Computed values

Task: estimate the HISS result for the Si–Al complex (Si_N–Al_Si) in beta-silicon nitride (N site with 3 Si ligands, mean bond length 1.73 Å, net spin moment 1 μB when the charge is +3 and 0 μB when it is +2, metastable geometry at charge +2) (remark: one charge is never the lowest (negative U)).
Answer: mass-weighted displacement ΔQ between the charge states (+3/+2) 1.97 amu^½ Å and largest displacement of an atom between the charge states (+3/+2) 0.26 Å

Q: What does DFT-HSE06 give for a silicon vacancy close to the Si(001)/HfSiO₄ interface (0.4 Å into the Si from interface 1, the upper (001) face of Si against HfSiO4, at a site bonded to 2 O + 2 Si) (remark: one site in one model; one charge is only metastable; includes a wider rearrangement of the stack; not converged with the cell's size; this method missed its lab check)?
A: The transition level above valence band of Si (0/-1) is 1.55 eV, the transition level below conduction band of Si (0/-1) is -0.43 eV, the transition level above valence band of amorphous HfSiO4 (0/-1) is 4.31 eV, the transition level below conduction band of amorphous HfSiO4 (0/-1) is 1.59 eV, the transition level above valence band of Si (0/-2) is 1.21 eV and the transition level below conduction band of Si (0/-2) is -0.08 eV.

Q: What does DFT-HSE06 give for the Si–Si complex (Si_Hf–Si_Hf) in baddeleyite-type hafnia (lowest-energy configuration for each charge state) (remark: not checked against measurements)?
A: The lowest principal value of the elastic dipole (positive if it expands the crystal) (charge -2, Fermi level at the valence band top) is -11.5 eV, the middle principal value of the elastic dipole (positive if it expands the crystal) (charge -2, Fermi level at the valence band top) is 9.6 eV and the highest principal value of the elastic dipole (positive if it expands the crystal) (charge -2, Fermi level at the valence band top) is 13.5 eV.

Task: estimate the DFT-PBEsol result for Al-doped rutile TiO₂ with 2 Al replacing Ti and 1 O vacancy per 8 formula units (most stable candidate in the search, (101) layer of P1 symmetry locked in plane to the IrO₂ lattice) (remark: not checked against measurements; the film keeps a shear from its dopants' order).
Answer: strain imposed on the film's plane through the basal lattice constant (positive if tensile) -1.66 % and strain imposed on the film's plane through lattice constant c (positive if tensile) 7.02 %

Q: What does r2SCAN+rVV10//rev-vdW-DF2 give for the decomposition of surface-bound CF₄ to surface-bound CF₃ and fluorine adatom on Co(0001) (remark: not checked against measurements)?
A: The reaction energy (each species adsorbed separately) is -0.70 eV.

Q: What does harmonic transition-state theory on rev-vdW-DF2 give for the reaction Al(MeCp)I2* → Al(MeCp)I* + I* on Al-terminated D023-ZrAl3(110) (remark: this method missed its lab check on barriers)?
A: The log10 of the forward rate constant in s⁻¹ (200 °C) is 11.5, the log10 of the forward rate constant in s⁻¹ (300 °C) is 11.7, the log10 of the forward rate constant in s⁻¹ (400 °C) is 11.9, the log10 of the backward rate constant in s⁻¹ (300 °C, per site at unit coverages) is 8.4 and the log10 of the reaction probability per collision from the gas (300 °C) is 0.0.

Task: estimate the rev-vdW-DF2 result for SiH₃SiH₂SiH₂ on Si-precovered (8.9 nm⁻²), Si-terminated Mo₃Si(110) (1.35 nm² surface supercell).
Answer: net Bader charge on the adsorbate -0.23 e, work function change on adsorption -0.08 eV and highest harmonic wavenumber of the adsorbate 2153 cm-1

Q: What does HSE06 on r2SCAN+rVV10 geometries give for (Al, Ta):Hf₀.₅Zr₀.₅O₂, antipolar orthorhombic Pbca, Al/(all cations) = 6.25%, Ta/(all cations) = 6.25% (epitaxial constraint: polar phase (001), biaxial strain -2%, orientation of lowest energy for this phase, 1 SQS, Hf₁₄Zr₁₄Al₂Ta₂O₆₄) (remark: not checked against measurements)?
A: The highest filled level relative to the polar Pca21 film's (aligned at the anions) is -0.08 eV and the lowest empty level relative to the polar Pca21 film's (aligned at the anions) is -0.18 eV.

Q: What does LAK on r2SCAN geometries give for an In atom (bonded to 4 O; to 5 O without the defect; 2.61 Å from the defect) at an O vacancy holding two H (charge +2; as one H on metal and a hydroxyl; the missing O was bonded to 1 In, 1 Ga and 2 Zn; nearest metals Ga at 1.9 Å, Zn at 2.0 Å, In at 2.6 Å, Ga at 3.3 Å and Zn at 3.5 Å) in amorphous indium gallium zinc oxide with an atomic ratio of In:Ga:Zn = 1:1:4 (remark: such values missed their lab check, which had only other elements; a learned potential made the glass; the structure isn't a minimum in HSE06)?
A: The quadrupole coupling C_Q of ¹¹⁵In is 297 MHz.

Task: estimate the CCSD(T)//ωB97X-D3(BJ) result for the gas-phase ligand exchange Al(CH3)2Cl + SiH2I2 → Al(CH3)2I + SiH2ClI (remark: not checked against measurements).
Answer: reaction enthalpy at 298 K -0.6 kJ/mol

Q: What does HSE06 ΔSCF give for a Si atom (bonded to 3 O at 1.62 to 1.64 Å and 1 Si at 2.46 Å; 1.4 Å from the defect's centre; 3.1 Å into the amorphous SiO2 from the interface) at an O vacancy (charge 0; 1.8 Å into the amorphous SiO2 from the interface) in a stack of SiO₂ on Si₀.₇₅Ge₀.₂₅(001) biaxially strained to the Si lattice constant (remark: atoms' shifts narrowly missed their lab check; one small model of the interface; the alloy is an ordered stand-in; the frozen core made Si's shifts 12% too large in test molecules)?
A: The core-level Si 2p binding-energy shift (relative to the same atom without the defect) is -0.94 eV.

Q: What does HSE06 ΔSCF on r2SCAN geometries give for an In atom (with a share of the trapped electrons; neighbours O at 2.08, 2.15, 2.19 and 2.35 Å; nearest metal In at 2.93 Å; 2.26 Å from the defect) at interstitial H (charge -1; as a hydroxyl; nearest metals Zn at 2.2 Å, In at 2.3 Å, In at 2.4 Å, In at 2.6 Å and Zn at 2.7 Å) in a-InZnO (In:Zn = 2:1) (remark: not checked against measurements; a learned potential made the glass; it may ionize in a larger cell; metals trap two of the electrons, and in HSE06 such forms are almost never as stable as charge +1; includes a lasting rearrangement of the glass; without the cell's charged background, about 0.2 eV higher per unit of positive charge)?
A: The core-level In 3d binding-energy shift (relative to its element's mean in the defect-free film) is -0.75 eV.